MnPt2Al, (110)-cut slab, about 12 Å thick, with gallium in place of the outermost aluminum | GGA-PBEsol | vacuum work function: 4.67 eV
BaSbGaS4 [P21/m], Ge substituting for Ga, 1 in 4 | HSE06 (remark: doubtful: it includes the strain energy of another functional's geometry) | ΔE_sub: 2.31 eV